Calculated properties

According to r²SCAN, Al2 Ga3 Mg2 (space group P-1, no. 2) has an elastic constant C$_{44}$ of 20.1 GPa, an elastic constant C$_{55}$ of 21.0 GPa, an elastic constant C$_{66}$ of 18.6 GPa, an elastic constant C$_{14}$ of -0.5 GPa, an elastic constant C$_{15}$ of -0.4 GPa and an elastic constant C$_{16}$ of 0.0 GPa.